First-principles data

According to HSE06, Al3B2P3As2 (R3m) (ε_biax = +0.75% in the (0001) plane) has a volume of 18 Å³/atom.
At the PBEsol level, CsRbHOI (Cm) shows a density of 3.834 g/cm³, a mean distance to the nearest neighbour of 2.121 Å, a lattice constant a of 15.03 Å, a lattice constant b of 4.545 Å, a lattice constant c of 4.618 Å and a β of the conventional cell of 95.98 °.
According to HSE06, Ag2In2SeS3 (C2) has a formation energy of -0.6 eV/atom.
According to r2SCAN, HgZnTe2 (P-4m2) (ε_biax = -1.5% in the (001) plane) has a computed smallest direct gap of 0.463 eV.
At the HSE06 level, MgLaAuGa (F-43m) shows a lowest optical phonon at the zone centre (negative if imaginary) of 73.93 cm⁻¹.
According to PBEsol, TaWCN (Pmn21) has an elastic Debye temperature of 569.4 K.
At the PBEsol level, face-centered cubic Pd (uniaxial strain ∥ [111]: -1.6%) shows a phonon-limited resistivity at 300 K of 8 μΩ cm. Measurements on unstrained Pd (Fm-3m) find a resistivity of 10.7 μΩ cm (99.9% purity).
According to PBEsol, In2Ga2AlP5 (Imm2) has a static dielectric constant of 13.
According to mBEEF, orthorhombic PtSi (Pnma) (ε_biax = -1.5% in the (100) plane) has a density of states within about 0.2 eV of the Fermi level of 0.221 states/eV per atom, an energy relative to the unstrained cell of 7.199 meV/atom and a mean in-plane stress, positive in tension of -5.332 GPa.
At the HSE06 level, Ti2Pd2GeSi (R3m) (ε_biax = +1.2% in the (0001) plane) shows a computed band gap of 0.9 eV.
According to PBEsol, Ti2WPd (P4/mmm) has a phonon-limited resistivity at 300 K of 18 μΩ cm.
According to MS0, ZrNbSn (I4/mmm) (ε_biax = +2% in the (110) plane) has a computed band gap of 0.0 eV.